{"compound": "monoclinic CuSi2P3", "space_group": "Cc, no. 9", "method": "r2SCAN+rVV10", "magnetic moment [μB per atom]": 0.0}
{"compound": "orthorhombic Ni3B", "space_group": "Pnma, no. 62", "system": "Al in an interstitial position", "method": "r2SCAN", "remark": "with one B atom pushed out of its site, with the framework broken", "binding energy of one added Al atom [eV]": -1.20}
{"compound": "(20-1) B-type Sc2O3 surface", "method": "r2SCAN", "ionization energy [eV]": 7.2}
{"compound": "X2-Y2SiO5", "space_group": "C2/c, no. 15", "system": "Be in an interstitial position", "method": "the study of a defect (r2SCAN, against HSE06's band edges)", "defect's formation energy in mid-gap, under the growth that favours it [eV]": -0.02, "interstitial's formation energy in mid-gap, from its element [eV]": -1.14}
{"compound": "orthorhombic Zr3InN", "space_group": "Cmcm, no. 63", "system": "neutral N monovacancy, μ_N at the N-rich limit", "method": "r2SCAN", "formation energy [eV]": 4.9}
{"compound": "Pd3Au2Bi", "space_group": "P-3m1", "system": "(11-20) surface", "method": "r2SCAN", "work function [eV]": 4.8}
{"compound": "orthorhombic Ag4As2O5", "space_group": "Pnna, no. 52", "method": "HSE06", "magnetic moment [μB per atom]": 0.0}
{"compound": "perovskite YGaO3", "space_group": "Pnma, no. 62", "system": "Cl in an interstitial position", "method": "r2SCAN, against HSE06's band edges", "defect's donor level, below the conduction-band bottom [eV]": 2.76, "defect's acceptor level, above the valence-band top [eV]": 3.06, "defect's deepest level, from the nearer band edge [eV]": 2.76}
{"compound": "Cr2B3", "space_group": "Cmcm", "system": "(131) surface, no spin", "method": "r2SCAN", "work function [eV]": 5.0}
{"compound": "TaMoN", "space_group": "P4/nmm", "method": "RPA on RPBE's orbitals, for r2SCAN+rVV10's lowest face", "surface energy by the RPA [J/m²]": 1.78}
{"compound": "triclinic Sr16Mn7ZrMo8O48", "space_group": "P-1, no. 2", "method": "r2SCAN+U", "largest atomic moment [μB]": 4.18, "magnetisation [T]": 0.08, "lead of parallel spins over the best other order [meV per magnetic atom]": -21}
{"compound": "tetragonal Mo54O", "space_group": "P-4m2, no. 115", "system": "without spin polarization", "method": "r2SCAN", "volume [Å³ per atom]": 16}
{"compound": "orthorhombic Ge4TeSe3", "space_group": "Pmn21, no. 31", "system": "Sn incorporated on the Te sublattice", "method": "the study of a defect (r2SCAN+rVV10, against HSE06's band edges)", "defect's formation energy in mid-gap, under the growth that favours it [eV]": 1.47, "defect's formation energy in mid-gap on its cheapest site, under the growth that favours it [eV]": 1.47}
{"compound": "rhombohedral Eu7Er8VTe16", "space_group": "R-3m, no. 166", "method": "r2SCAN+rVV10", "bulk modulus [GPa]": 53}
{"compound": "tetragonal DyPd2P2", "space_group": "I4/mmm, no. 139", "method": "r2SCAN", "mean surface energy of the equilibrium shape [J/m²]": 0.95, "share of the equilibrium shape on its main form of face [%]": 44, "flatness of the equilibrium shape": 1.243, "elongation of the equilibrium shape": 1, "sphericity of the equilibrium shape": 0.94, "formation energy of a 5 nm particle [eV per atom]": -0.902}
{"compound": "tetragonal Ba2CrWO6", "space_group": "I4/mmm, no. 139", "method": "r2SCAN+U", "magnetic moment [μB per atom]": 0.0}